Calculated properties

ScOs2Sb (space group Fm-3m); DFT-r2SCAN; crystal density 14.01 g/cm³; energy of cohesion 5.91 eV per atom; total DOS at the Fermi energy 0.011 per eV per atom
TlSbTeO6 (space group Imma); DFT-HSE06; computed band gap 3.09 eV
Cu2Mg5Cd3I18 (space group P321); r2SCAN+rVV10; computed band gap 2.38 eV
TlPb6BiNiSi6O21 (space group R3c), temperature: 300, mass of: Tl, mass: 39.0; Boltzmann equation in r2SCAN, with Tl's mass set to 39; average frequency-normalised phonon broadening at room temperature from Boltzmann transport in r2SCAN with a modified mass for one element 5.52 %; coherence fraction κC/(κP + κC) at room temperature from r2SCAN BTE calculations with one element's mass modified 60.46 %; relative weight of four-phonon processes in the scattering of heat-conducting phonons at room temperature after changing the mass of one atomic species (r2SCAN Boltzmann transport) 17.8 %; κ-weighted median phonon MFP at room temperature with mass substitution on one element (Boltzmann transport, r2SCAN meta-GGA) 12.2 nm
Se3S (space group P3121); DFT-HSE06; computed band gap 2.23 eV
TiNb2Cu(110) surface (space group P4/nmm); DFT-r2SCAN; electron work function 4.53 eV
PdV4O9 (space group P4/n); r2SCAN+U; computed band gap 0.34 eV
Hf2N (space group R-3m), (10-14) surface; r2SCAN+rVV10; surface formation energy 1.95 J/m2
Fe7Ru2Si9 (space group P-3m1), spin-orbit: if heavy; isotropic Eliashberg theory in r2SCAN; isotropic Eliashberg Tc (r2SCAN, SOC-corrected where applicable) 0.0 K
Ni2Be5 (space group P6/mmm); DFT-r2SCAN; formation energy from the elements -0.19 eV per atom
CaSi2Se2 (space group P-3m1); r2SCAN+rVV10; cell volume per atom 24.4 Å^3/atom
GaAl4N5 (space group R3m), (11-20) surface; DFT-r2SCAN; E_vac − E_VBM 5.70 eV